DFT results

AlBa₃ClO₄ [I4/mcm] by DFT-r2SCAN => theoretical smallest valence-to-conduction band separation at the same k-point 4.02 eV
Al₂MnNi₂Y [P6/mmm] by DFT-PBE => theoretical energy band gap 0.00 eV
AlFe₄Ge₃ [R3] by DFT-r2SCAN => theoretical energy band gap 0.00 eV
Au₂ClN₃Sr₆ [P-3m1] by DFT-r2SCAN => total magnetic moment per atom 0.00 μB per atom
Cl₃GaS₃Se₃ [C2/m] by r2SCAN+D4 => E_form -0.52 eV per atom
Ca3Tc4Ru2Si6 [I4/mmm] by DFT-r2SCAN => calculated density 5.67 g/cm³, E_hull (compound itself excluded from the hull) 18 meV/atom, atomization energy per atom 5.37 eV per atom, electronic DOS g(E_F) 0.46 per eV per atom
AlCu₂GaSe₄ [I-4] by r2SCANh => total magnetic moment per atom 0.00 μB per atom
AsKLi₂ [Pmmn] by DFT-HSE06 => theoretical smallest valence-to-conduction band separation at the same k-point 1.37 eV, calculated density 2.28 g/cm³, E_hull (compound itself excluded from the hull) -13 meV/atom
Br₃IZr₂ [Pm] by DFT-HSE06 => theoretical energy band gap 1.08 eV
As₃Cs₂KZn₃ [P-6m2] by DFT-HSE06 => theoretical smallest valence-to-conduction band separation at the same k-point 1.15 eV
Ca₂MnO₆Os [P2₁/m] by DFT-r2SCAN => maximum on-site magnetic moment 3.15 Bohr magnetons, spontaneous magnetization 0.00 T, energy advantage of parallel spin alignment over the best alternative arrangement -311.5 meV per magnetic atom
Pt₃S₄Tl₂ [Fmmm] by DFT-HSE06 => theoretical energy band gap 1.20 eV